Task: estimate the PBEsol result for O4 Si1 Sn1 (Cmmm) (at 4 GPa).
Answer: volume per atom 9.8 Å3/atom

Q: What does PBE+D3(BJ) give for Ga1 In1 S2 (P-6m2) (-1.2% uniaxial strain along [0001])?
A: The volume per atom is 23.4 Å3/atom.